Calculated properties

Au2AlGaSe4 (space group I-4)
functional: PET-OMAD-S (machine-learned potential)
ΔH$_{f}$: -0.35 eV atom⁻¹

Cu$_{2}$InGaS$_{4}$ (space group I$\bar{4}$2m)
functional: DFT-PBEsol
ΔH$_{f}$: -0.57 eV atom⁻¹

Ti$_{5}$Co$_{4}$Al (space group P4/mmm)
functional: DFT-PBEsol
ΔH$_{f}$: -0.40 eV atom⁻¹

Ti$_{2}$MoNi (space group Fm$\bar{3}$m)
functional: DFT-HSE06
remark: doubtful: it includes the strain energy of another functional's geometry
ΔH$_{f}$: -0.25 eV atom⁻¹

Sc3Ga (space group Immm)
functional: DFT-PBEsol
ΔH$_{f}$: -0.35 eV atom⁻¹

BaBi$_{2}$HfO$_{6}$ (space group R3)
functional: DFT-HSE06
ΔH$_{f}$: -2.22 eV atom⁻¹

Ni$_{7}$Sn (space group Fm$\bar{3}$m)
functional: DFT-r2SCAN
remark: doubtful: it includes the strain energy of another functional's geometry
ΔH$_{f}$: 0.00 eV atom⁻¹

YZrSbO6 (space group P-31m)
functional: vdW-DF-cx
remark: doubtful: it includes the strain energy of another functional's geometry
ΔH$_{f}$: -2.75 eV atom⁻¹